PBEsol at r2SCAN's lattice gives a complex of gallium on the silicon site and phosphorus on the silicon site in alpha-quartz silica (charge 0, C1 symmetry, atom: the defect's P, with 4 O as neighbours) a highest single-atom vibrational wavenumber with all other atoms frozen of 810 cm-1.

RPBE at r2SCAN's lattice predicts that F on C's site in 4H-SiC [P63mc] (4H polytype, charge -1, Cs symmetry, atom: the defect's F, with 1 Si as neighbours) has a highest single-atom vibrational wavenumber with all other atoms frozen of 544 cm-1.

r2SCAN gives N on Si's site in beta-Si3N4 [P63/m] (charge +2, Cs symmetry, atom: the defect's N, with 3 N as neighbours) a highest single-atom vibrational wavenumber with all other atoms frozen of 1016 cm-1, a ν̃_E (intermediate-stiffness axis, all other atoms fixed) of 960 cm-1 and a lowest vibrational wavenumber from the single-atom partial Hessian (all other atoms frozen) of 518 cm-1.

r2SCAN predicts that a complex of a substitutional bismuth impurity and nitrogen in an interstitial position in Si (silicon) (charge +1, Cs symmetry, atom: the defect's N, with 3 Si as neighbours) has a highest single-atom vibrational wavenumber with all other atoms frozen of 846 cm-1, a ν̃_E (intermediate-stiffness axis, all other atoms fixed) of 665 cm-1 and a lowest vibrational wavenumber from the single-atom partial Hessian (all other atoms frozen) of 252 cm-1.